Computed values

Within r²SCAN+rVV10, LaRh (010) on top of Rh (110) is found to have a work of separation W_sep of 3.56 J/m^2, a shortest interatomic distance across the interface of 2.79 Å and a contact potential difference V_CPD of -1.86 eV.
CuAl (11-2) on top of AlSb (110) was studied in r²SCAN+rVV10, where its shortest interatomic distance across the interface equals 2.53 Å and its dipole potential step across the interface equals -0.09 eV.
Within r²SCAN+rVV10, LaMg2 (111) on top of hexagonal MoTe2 (0001) (remark: this method failed a lab check: work of separation) is found to have a work of separation W_sep of 1.10 J/m^2.
Within r²SCAN+rVV10 with HSE06 band edges, the Zr (0001)–scheelite-type PbWO4 (101) interface (remark: the interface didn't stay intact) is found to have a Schottky barrier to the conduction band of 1.12 eV.
Within r²SCAN+rVV10 with HSE06 band edges, NiF2 (101) covered by SrMg2Sb2 (0001) is found to have a band offset VBM(SrMg2Sb2) − VBM(NiF2) of 3.69 eV and a band offset CBM(SrMg2Sb2) − CBM(NiF2) of -1.00 eV.
Within r²SCAN+rVV10 with HSE06 band edges, CuBr (110) covered by CuAlSe2 (110) (remark: this method missed its lab check) is found to have a band offset VBM(CuAlSe2) − VBM(CuBr) of 0.03 eV and a band offset CBM(CuAlSe2) − CBM(CuBr) of 0.15 eV.
the interface between Mo3Si and GaN (10-10) was studied in r²SCAN with HSE06 band edges (remark: this method failed its lab check), where its Schottky barrier to the conduction band equals 1.01 eV and its Schottky barrier to the valence band equals 2.15 eV.
monolayer α-In2Se3 (octahedral In down) contacted by Au (111) was studied in r²SCAN+rVV10, where its unrelaxed work of adhesion equals 0.713 J/m^2, its interlayer distance equals 2.588 Å, its WF of the contact equals 5.176 eV and its vacuum level change (sheet-covered minus bare surface) equals -1.286 eV.
P3121 Te(10-10) on Fm-3m KCl(100) was studied in r²SCAN+rVV10 with HSE06 band edges, where its band offset VBM(Te) − VBM(KCl) equals 2.87 eV and its band offset CBM(Te) − CBM(KCl) equals -3.31 eV.
Within r²SCAN with HSE06's opening, amorphous SiO2/predominantly crystalline HfO2 with an oxide layer of 50% silver and 50% vanadium (remark: a learned potential made the glass) is found to have a calculated slab band gap of 2.687 eV.
AlN (10-10) on top of Ru (10-10) was studied in r²SCAN+rVV10 (remark: this method missed its lab check), where its film material's bulk static relative permittivity normal to the interface equals 7.74 and its bulk ε∞ of the film material along the surface normal equals 4.19.
Within r²SCAN+rVV10, CaAg (010) on top of BeO (0001)A is found to have a shortest interatomic distance across the interface of 2.25 Å and a dipole potential step across the interface of 1.26 eV.
Au2O3 (110) covered by CdTe (110) was studied in r²SCAN+rVV10 with HSE06 band edges, where its band offset VBM(CdTe) − VBM(Au2O3) equals 0.83 eV and its band offset CBM(CdTe) − CBM(Au2O3) equals -0.38 eV.
the interface between PdTe2 and ZnO (0001) was studied in r²SCAN with HSE06 band edges (remark: this method failed its lab check), where its Schottky barrier to the conduction band equals -0.44 eV and its Schottky barrier to the valence band equals 2.94 eV.
Within r²SCAN, crystalline Ta3Be on amorphous HfO2 with 4.5 O/nm² between them (remark: a learned potential made the glass) is found to have an electrode work function (WF) after interface cleavage of 4.521 eV and an unrelaxed W_sep of 3.620 J/m^2.
PbI2/MoTe2 bilayer was studied in r²SCAN+rVV10, where its interlayer binding energy per unit area equals 11.54 meV Å⁻², its interlayer distance equals 3.87 Å and its interlayer dipole step equals -0.03 eV.
Er3Si5 on β-Ga2O3(100) was studied in r²SCAN, where its interface energy E_int equals -4.59 J/m^2.
Ge_Si at the TiN(001)/Si(001) interface (1.35 x 10^14 cm^-2) was studied in r²SCAN (remark: an idealized interface; this method failed its lab check), where its dopant segregation energy (interface minus Si bulk) equals -0.16 eV and its ΔΦBn (doped − undoped) equals -0.01 eV.
Within r²SCAN with HSE06 band edges, the interface between ScB12 and AlP (110) (remark: this method failed its lab check) is found to have a Schottky barrier to the conduction band of 0.32 eV and a Schottky barrier to the valence band of 1.94 eV.
Within r²SCAN, Ta on AlAs(110) is found to have an interface energy E_int of 0.81 J/m^2.
CaMg2N2 (0001) covered by TiTe2 (0001) was studied in r²SCAN+rVV10 with HSE06 band edges (remark: this method failed a lab check: a barrier's change between two metals on one substrate), where its Schottky barrier to the conduction band equals 2.84 eV and its Schottky barrier to the valence band equals 0.47 eV.
B_Si at the WSi2(110)/Si(111) interface (1.95 x 10^14 cm^-2) was studied in HSE06 (remark: the contact is strongly strained; a lone dopant may differ; an idealized interface; the same calculation in r2SCAN failed its lab check), where its total energy with the impurity replacing Si in the interior of Si minus that with it at the main interface site equals 1.59 eV, its energy at the substitutional site in the third Si atomic layer relative to the main interface site equals 1.01 eV, its energy on the Si site in the first atomic layer of WSi2 relative to the main interface site equals 0.00 eV and its energy for Si-site substitution in the WSi2 interior with respect to the main interfacial site equals 1.62 eV.
Within r²SCAN with hybrid band edges, a Sm0.7B0.3O1.5/GaN stack (remark: a learned potential made the glass; this method failed a lab check: barrier for electrons; 4f levels left out) is found to have an electron injection barrier of 1.874 eV.
Within r²SCAN with HSE06 band edges, crystalline VWC2 on amorphous HfO2 with 7 O/nm² between them (remark: a learned potential made the glass; doubtful) is found to have a Schottky barrier to the valence band of 3.453 eV.